Compound  Symmetry  System  Method  Remark  Result
β-silicon carbide  -  Cl atom occupying a C lattice site, spin-polarized, total moment 1 μB at charge state +2 and 0 μB at charge state +1  HSE06  -  (2+/+) thermodynamic transition level above the valence band edge 1.76 eV; (2+/+) thermodynamic transition level below the conduction band edge 0.46 eV
HfO2  Pca21  La on Hf's site, net spin 1 μB at charge 0 and 0 μB at charge -1  r²SCAN  the same atoms are lower as another defect; this method missed its lab check  (0/-) thermodynamic transition level above the valence band edge 0.16 eV; (0/-) thermodynamic transition level below the conduction band edge 4.78 eV